Computed values

Crystal; Symmetry; System; Method; Remark; Result
orthorhombic intermetallic Nb2Pd4InGa; Pmmm; -; BEEF-vdW; -; density of states N(E) averaged over approximately EF ± 0.4 eV 0.660 states/eV per atom
tetragonal intermetallic Pd3Sn; I4/mmm; neutral Sn on the Pd site (Sn_Pd) (site 2 of 2), 32-atom simulation cell; OFR2; -; density of states N(E) averaged over approximately EF ± 0.4 eV 0.433 states/eV per atom
Sr2AgAu5Ga8; I4mm; -; PBEsol; -; "density of states N(E) averaged over approximately EF ± 0.4 eV 0.363 states/eV per atom; E_mix (ref. SrAg3Ga4 and SrAu3Ga4, both P4/mmm) -1.796 meV atom⁻¹"
Rh2Pt9Au; P4/mmm; Ag substituting for Rh, 1 in 4; vdW-DF2; -; density of states N(E) averaged over approximately EF ± 0.4 eV 1.606 states/eV per atom
cubic intermetallic YMnCo4; F-43m; -; PBEsol; -; "density of states N(E) averaged over approximately EF ± 0.4 eV 1.083 states/eV per atom; spin polarization P close to the Fermi level -58.41 %; maximum local spin moment 3.696 μB"
tetragonal W2B (tungsten boride); I4/mcm; W-site Mn (Mn_W), with 25% manganese; BLYP; -; "density of states N(E) averaged over approximately EF ± 0.4 eV 0.574 states/eV per atom; spin polarization P close to the Fermi level -10.23 %; total spin magnetic moment of the cell 1.762 μB; maximum local spin moment 1.842 μB"
Sc4Ru3In; P4/mmm; -; vdW-DF3-opt1; -; density of states N(E) averaged over approximately EF ± 0.4 eV 0.532 states/eV per atom
PtPd2Au; C2/m; Ag substituting for Au, 1 in 9; r2SCAN; -; density of states N(E) averaged over approximately EF ± 0.4 eV 1.197 states/eV per atom
tetragonal intermetallic TiCoPtAl; I-4m2; Ti-site Hf (Hf_Ti), 1 in every 8 substituted; HSE12s; doubtful: the average over energy may be far from the value at the Fermi level itself, and can even change the other way; density of states N(E) averaged over approximately EF ± 0.4 eV 0.102 states/eV per atom
monoclinic intermetallic MnFeCo2Ni4; C2/m; -; BEEF-vdW; -; "density of states N(E) averaged over approximately EF ± 0.4 eV 1.044 states/eV per atom; spin polarization P close to the Fermi level -22.21 %; maximum local spin moment 2.960 μB"
monoclinic intermetallic BaMg7Al5; Cm; neutral Al self-interstitial (Al_i), 26-atom simulation cell; sX-LDA; -; density of states N(E) averaged over approximately EF ± 0.4 eV 0.374 states/eV per atom
trigonal intermetallic Pt2Al3; P-3m1; Al-site Na (Na_Al) (6-fold site), 1 in every 18 substituted; HISS; -; density of states N(E) averaged over approximately EF ± 0.4 eV 0.167 states/eV per atom
tetragonal intermetallic W3MoCu2Al10; P4/mmm; -; HSE06; -; density of states N(E) averaged over approximately EF ± 0.4 eV 0.079 states/eV per atom
tetragonal intermetallic Ca2AgIn5; I4/mmm; -; rev-vdW-DF2; -; density of states N(E) averaged over approximately EF ± 0.4 eV 0.484 states/eV per atom
trigonal Mo3S5Te3Zr; P3m1; neutral S self-interstitial (S_i), 36-atom simulation cell; rVV10; -; "density of states N(E) averaged over approximately EF ± 0.4 eV 0.284 states/eV per atom; spin polarization P close to the Fermi level 3.39 %; maximum local spin moment 0.179 μB"
hexagonal Ni2PTe2; P6_3/mmc; -; HSE06+D3(BJ); -; density of states N(E) averaged over approximately EF ± 0.4 eV 0.407 states/eV per atom
hexagonal intermetallic LaZrNi4Ga2; P-6m2; -; TM; -; density of states N(E) averaged over approximately EF ± 0.4 eV 0.693 states/eV per atom
tetragonal intermetallic TiVCrMn; P4mm; Mn-site Fe (Fe_Mn), 1 in every 8 substituted; r2SCAN; -; density of states N(E) averaged over approximately EF ± 0.4 eV 1.051 states/eV per atom
NiAs-type SeTi; -; -; mBEEF; -; density of states N(E) averaged over approximately EF ± 0.4 eV 0.667 states/eV per atom
tetragonal intermetallic HfNbZn2; P4/mmm; Hf-site Ti (Ti_Hf), 1 in every 8 substituted; HSE03; -; density of states N(E) averaged over approximately EF ± 0.4 eV 0.477 states/eV per atom
infinite-layer SrCuO2; P4/mmm; Ni substituting for Cu, 1 in 8; r²SCAN+rVV10; doubtful: the run may have ended in a false, metastable or unconverged electronic or spin state; "density of states N(E) averaged over approximately EF ± 0.4 eV 0.217 states/eV per atom; spin polarization P close to the Fermi level -28.17 %; total spin magnetic moment of the cell 1.859 μB"
monoclinic Zr3Ni2Si4 (zirconium nickel silicide); C2/m; Zr-site Nb (Nb_Zr) (13-fold site), 1 in every 9 substituted; HSE06; -; density of states N(E) averaged over approximately EF ± 0.4 eV 0.298 states/eV per atom
triclinic Cr2Hf2C3 (chromium hafnium carbide); P-1; Cr-site Mn (Mn_Cr), 1 in every 10 substituted; PBEsol; -; "density of states N(E) averaged over approximately EF ± 0.4 eV 0.567 states/eV per atom; spin polarization P close to the Fermi level -0.49 %; total spin magnetic moment of the cell 0.578 μB; maximum local spin moment 0.512 μB"
tetragonal intermetallic Ti2Pd3Ag; P4/mmm; neutral Pd vacancy (V_Pd) (next to 4 Ag, 4 Pd and 4 Ti), 24-atom simulation cell; PBEsol; -; density of states N(E) averaged over approximately EF ± 0.4 eV 0.987 states/eV per atom
tetragonal Sc2CoAl4Ge2 (scandium cobalt aluminum germanide); I4/mmm; Ge-site Si (Si_Ge), 1 in every 8 substituted; HSE06; -; density of states N(E) averaged over approximately EF ± 0.4 eV 0.230 states/eV per atom
rhombohedral Nb9S8Se; R3m; short dopant–dopant distance; HSE06; -; density of states N(E) averaged over approximately EF ± 0.4 eV 0.517 states/eV per atom
tetragonal As2La2O2PdZn; P-4m2; -; r2SCAN; -; density of states N(E) averaged over approximately EF ± 0.4 eV 0.377 states/eV per atom
tetragonal ScFe4Si2 (scandium iron silicide); P4_2/mnm; -; r2SCAN; doubtful: it relaxed to a cell whose proportions differ from the given one's by over 8%; "density of states N(E) averaged over approximately EF ± 0.4 eV 0.598 states/eV per atom; spin polarization P close to the Fermi level -23.02 %; maximum local spin moment 2.537 μB"
rhombohedral BGaSb2; R3m; Ga-site Sn (Sn_Ga), with 14.3% tin; PBEsol; -; density of states N(E) averaged over approximately EF ± 0.4 eV 0.240 states/eV per atom
Ni3In2Se2; R-3m; Te substituting for Se, 1 in 8; PBEsol; -; density of states N(E) averaged over approximately EF ± 0.4 eV 0.506 states/eV per atom
Ba2AgO3; Immm; Sb substituting for Ag, 1 in 5; r²SCAN+SOC; -; density of states N(E) averaged over approximately EF ± 0.4 eV 0.109 states/eV per atom
tetragonal Mn2FeSi (manganese iron silicide); I4/mmm; Si-site Al (Al_Si), 1 in every 8 substituted; r2SCAN; doubtful; "density of states N(E) averaged over approximately EF ± 0.4 eV 0.627 states/eV per atom; spin polarization P close to the Fermi level 78.01 %; total spin magnetic moment of the cell 15.43 μB; maximum local spin moment 3.028 μB"